Co2NbGa [Fm-3m] by r2SCAN → maximum phonon wavenumber 273 cm-1, average phonon frequency ⟨ω⟩ 194 cm-1, T_D derived from the average phonon frequency 371 K, widest phononic band gap 0 cm-1, zero-point energy (ZPE) 36.0 meV per atom, constant-volume specific heat capacity at 298 K 0.330 J/(g K)
BaSr4Te5 [I4/mmm] by r2SCAN+rVV10 → maximum phonon wavenumber 166 cm-1, highest Γ-point LO phonon wavenumber 166 cm-1, average phonon frequency ⟨ω⟩ 94 cm-1, T_D derived from the average phonon frequency 180 K, widest phononic band gap 0 cm-1, zero-point energy (ZPE) 17.4 meV per atom